- a shorted capacitor of polar (Pca21) ZrO2 (111) between Ru(0001) electrodes, 6 cation planes thick, hcp Ru strained to fit the film, abrupt single-domain model, polarization counted from cubic fluorite, polarized from bottom to top, with one O vacancy just above cation plane 1 from the bottom (by its place in the cubic fluorite), on a site that is threefold in the bulk, one per 46 Å², neutral cell, planes counted from the interface that the polarization points away from: r2SCAN+rVV10 (remark: not checked against measurements; the vacancy moved to another sort of site, and these values are for that one) PDOS of cation plane 1 at the Fermi level 0.11 per eV per cation, PDOS of cation plane 2 at the Fermi level 0.0059 per eV per cation, PDOS of cation plane 3 at the Fermi level 0.00031 per eV per cation, PDOS of cation plane 4 at the Fermi level 0.00035 per eV per cation, PDOS of cation plane 5 at the Fermi level 0.0059 per eV per cation, PDOS of cation plane 6 at the Fermi level 0.12 per eV per cation